First-principles data

We ran r2SCAN+rVV10 on the Rh-Cd-Bi compound RhCdBi (space group F$\bar{4}$3m) (remark: with spin-orbit coupling) and found that its decomposition energy ΔE$_d$ (compound minus competing phases) is 105 meV per atom.
We ran rev-vdW-DF2 on mercury niobium sulfide (HgNbS$_2$) (space group P6$_3$/mmc) (remark: with spin-orbit coupling) and found that its decomposition energy ΔE$_d$ (compound minus competing phases) is 33 meV per atom.
We ran HSE06 on double perovskite Bi$_2$FeCrO$_6$ (remark: with spin-orbit coupling) and found that its decomposition energy ΔE$_d$ (compound minus competing phases) is 52 meV per atom.
When cesium indium antimonide (CsIn$_2$Sb$_2$) (space group Immm) is calculated with r2SCAN+rVV10, the decomposition energy ΔE$_d$ (compound minus competing phases) is 9 meV per atom and the D(E$_F$) is 0.15 per eV per atom.
We ran r2SCAN+rVV10 on PbSn$_2$GeTe$_4$ (space group Cm) and found that its decomposition energy ΔE$_d$ (compound minus competing phases) is 21 meV per atom.
We ran r²SCAN on the Y-Mg-Pd compound YMg$_5$Pd (space group Cmcm) and found that its decomposition energy ΔE$_d$ (compound minus competing phases) is -11 meV per atom and its D(E$_F$) is 0.38 per eV per atom.
We ran r2SCAN+rVV10 on TiP2O7 (space group Pc) and found that its decomposition energy ΔE$_d$ (compound minus competing phases) is 124 meV per atom.
We ran r²SCAN on the Sn-Bi compound Sn$_2$Bi (space group R$\bar{3}$m) (remark: with spin-orbit coupling) and found that its decomposition energy ΔE$_d$ (compound minus competing phases) is 55 meV per atom.
When MoTeO$_6$ (space group R$\bar{3}$) is calculated with r²SCAN, the decomposition energy ΔE$_d$ (compound minus competing phases) is 56 meV per atom.
When BaSrOs$_2$Ir$_2$B$_4$ (space group P$\bar{4}$m2) is calculated with r²SCAN (remark: with spin-orbit coupling), the decomposition energy ΔE$_d$ (compound minus competing phases) is 41 meV per atom.
When Tl$_2$AgBrCl$_2$ (space group Pnma) is calculated with r²SCAN, the decomposition energy ΔE$_d$ (compound minus competing phases) is 13 meV per atom.